First-principles data

silicon, Si$_{i}$-Bi$_{Si}$ complex, lowest-energy structure taken separately for each charge; r²SCAN; lowest principal value of the defect elastic dipole, q = -1, Fermi energy at the valence-band maximum (expansion positive) 6.5 eV; second-largest principal value of the elastic dipole tensor P$_{ij}$ at q = -1 with the Fermi level at the valence band edge (positive sign for expansion) 7.0 eV; largest eigenvalue of the defect force-dipole tensor at charge -1, with the Fermi level at the valence band edge (positive when the defect expands the lattice) 31.8 eV
gallium arsenide, Se$_{As}$-Cu$_{Ga}$ complex, lowest-energy structure taken separately for each charge; r²SCAN; algebraically smallest eigenvalue of P$_{ij}$, the elastic dipole tensor, in the 0 charge state (positive if the crystal expands) -5.3 eV; P$_{2}$ (q = 0), elastic dipole tensor eigenvalue with P$_{1}$ ≤ P$_{2}$ ≤ P$_{3}$ (positive for expansion) 0.3 eV; P$_{1}$ in the 0 charge state (elastic dipole principal values ordered P$_{1}$ ≥ P$_{2}$ ≥ P$_{3}$, positive for dilatation of the crystal) 0.4 eV
3C-silicon carbide (space group F$\bar{4}$3m, #216), Ag$_{Si}$ center, lowest-energy structure taken separately for each charge; r²SCAN (remark: the spin is unsure; not checked against measurements); lowest principal value of the defect elastic dipole, q = -1, Fermi energy at the valence-band maximum (expansion positive) 10.1 eV; second-largest principal value of the elastic dipole tensor P$_{ij}$ at q = -1 with the Fermi level at the valence band edge (positive sign for expansion) 10.7 eV; largest eigenvalue of the defect force-dipole tensor at charge -1, with the Fermi level at the valence band edge (positive when the defect expands the lattice) 17.9 eV
aluminum nitride, S$_{N}$-S$_{N}$ complex, lowest-energy structure taken separately for each charge; DD-r2SCAN (remark: not checked against measurements); algebraically smallest eigenvalue of P$_{ij}$, the elastic dipole tensor, in the 0 charge state (positive if the crystal expands) 32.8 eV; P$_{2}$ (q = 0), elastic dipole tensor eigenvalue with P$_{1}$ ≤ P$_{2}$ ≤ P$_{3}$ (positive for expansion) 38.8 eV; P$_{1}$ in the 0 charge state (elastic dipole principal values ordered P$_{1}$ ≥ P$_{2}$ ≥ P$_{3}$, positive for dilatation of the crystal) 43.4 eV
gallium nitride, H$_{i}$-In$_{Ga}$ complex, lowest-energy structure taken separately for each charge; HSE06 (remark: not checked against measurements); lowest principal value of the defect elastic dipole, q = +1, Fermi energy at the valence-band maximum (expansion positive) 10.0 eV; second-largest principal value of the elastic dipole tensor P$_{ij}$ at q = +1 with the Fermi level at the valence band edge (positive sign for expansion) 13.5 eV; largest eigenvalue of the defect force-dipole tensor at charge +1, with the Fermi level at the valence band edge (positive when the defect expands the lattice) 15.8 eV
monoclinic zirconia (space group P2$_{1}$/c, #14), Y$_{Zr}$-Si$_{Zr}$ complex, lowest-energy structure taken separately for each charge; HSE06 (remark: not checked against measurements); lowest principal value of the defect elastic dipole, q = -1, Fermi energy at the valence-band maximum (expansion positive) 5.2 eV; second-largest principal value of the elastic dipole tensor P$_{ij}$ at q = -1 with the Fermi level at the valence band edge (positive sign for expansion) 10.4 eV; largest eigenvalue of the defect force-dipole tensor at charge -1, with the Fermi level at the valence band edge (positive when the defect expands the lattice) 18.1 eV
quartz (silica) (space group P3$_{2}$21, #154), N$_{O}$-C$_{O}$ complex, lowest-energy structure taken separately for each charge; HSE06 (remark: depends on the cell's size; not checked against measurements); lowest principal value of the defect elastic dipole, q = +1, Fermi energy at the valence-band maximum (expansion positive) -15.0 eV; second-largest principal value of the elastic dipole tensor P$_{ij}$ at q = +1 with the Fermi level at the valence band edge (positive sign for expansion) -5.1 eV; largest eigenvalue of the defect force-dipole tensor at charge +1, with the Fermi level at the valence band edge (positive when the defect expands the lattice) 1.2 eV
HfO2 (space group Pca21), N on O's site next to Y on Hf's site, in its lowest form at each charge; DD-r2SCAN (remark: not checked against measurements); algebraically smallest eigenvalue of P$_{ij}$, the elastic dipole tensor, in the 0 charge state (positive if the crystal expands) 5.4 eV; P$_{2}$ (q = 0), elastic dipole tensor eigenvalue with P$_{1}$ ≤ P$_{2}$ ≤ P$_{3}$ (positive for expansion) 17.6 eV; P$_{1}$ in the 0 charge state (elastic dipole principal values ordered P$_{1}$ ≥ P$_{2}$ ≥ P$_{3}$, positive for dilatation of the crystal) 24.1 eV
sapphire (alumina), Cu$_{i}$-Mg$_{Al}$ complex, lowest-energy structure taken separately for each charge; HSE06 (remark: the supercell may bias an open shell's anisotropy; not checked against measurements); lowest principal value of the defect elastic dipole, q = +1, Fermi energy at the valence-band maximum (expansion positive) 11.3 eV; second-largest principal value of the elastic dipole tensor P$_{ij}$ at q = +1 with the Fermi level at the valence band edge (positive sign for expansion) 15.6 eV; largest eigenvalue of the defect force-dipole tensor at charge +1, with the Fermi level at the valence band edge (positive when the defect expands the lattice) 37.3 eV